[r²SCAN] LiZr2N3 [R-3m]: calculated least direct gap = 2.11 eV
[HSEsol] TlGe2Te3 [C2/m]: calculated least direct gap = 0.94 eV, density = 6.26 g/cm³
[HSE06] Na2CuBe3As3 [Imm2]: calculated least direct gap = 1.16 eV
[HSE06] RbBaPdS7 [Cm]: calculated least direct gap = 1.96 eV